First-principles data

Compound	Symmetry	System	Method	Remark	q_min (lowest stable charge state) [e]
O4 Si1 Zr1	#141	substitutional rhodium impurity at the silicon site	HSE06 hybrid DFT	the carriers may be the host's own; a charge may not be stable	-5